Calculated properties

Al3InPAsSb2 in Amm2 by HSE → theoretical E_gap 1.0 eV
VAlO₃(100) slab in P2₁/m, t_film = 4.9 Å by HISS (remark: not the ground state) → theoretical E_gap 3.4 eV
W₂Co₄NiPt in Cmmm by GGA-PBEsol → theoretical E_gap 0.0 eV
Zr₂InAl(100) slab in I4̄m2, t_film = 8.3 Å by TM → theoretical E_gap 0.0 eV
Zr₄N₅ in C2/m by HSEsol → theoretical E_gap 0.0 eV
Ca₃InGa(001) slab in Cmcm, t_film = 5.3 Å by HLE17 → theoretical E_gap 0.0 eV
In₄P₃As(112̄0) slab in R3m, t_film = 10.5 Å by r²SCAN+D4 → theoretical E_gap 1.3 eV
SrMg₂AuGa(100) slab in I4mm, t_film = 8.9 Å by HSEsol → theoretical E_gap 0.0 eV
Sr₂Sc₂Ag₂Te₃Se₃ in Amm2 by r²SCANh → theoretical E_gap 1.4 eV
Zr₄CuSe₄S₄(001) slab in F4̄3m, t_film = 10.4 Å by HSE → theoretical E_gap 0.0 eV
HfZr₄C₄N in I4/mmm by HSEsol → theoretical E_gap 0.0 eV
SrIrNiZn in R3m, (11-20) surface, 8.4 Å film by HSE → theoretical E_gap 0.0 eV
Sr₃FeSn₂O₉ in P3̄m1 by HISS → theoretical E_gap 0.0 eV
Hf3IrAu2Al3 in P-62m, (10-10) surface, 5.8 Å film by HISS → theoretical E_gap 0.0 eV
Ca₂PdCuAl₄(010) slab in Amm2, t_film = 4.2 Å by r²SCAN+SOC → theoretical E_gap 0.0 eV
NbWMo₄ in Cmm2 by r²SCAN+SOC → theoretical E_gap 0.0 eV